When the band of the Si-O stretch of OH bonded to Si (mixed with the motion of the slab's own bonds; the higher in wavenumber of 2 such; one mode per cell) at the reacting site before the step O-HfCl3* + H2O → O-HfCl2(OH)* + HCl (earlier: HfCl4 binds at O-H and loses Cl as HCl) on alpha-cristobalite SiO2 (101) surface carrying 4.9 × 10¹⁴ single silanols/cm² (computational cell 1.6 nm² in area) is calculated with PBEsol (remark: not checked against measurements; rough, from few k-points), the per-cell infrared absorption intensity summed over x and y in the surface plane is 140 km/mol.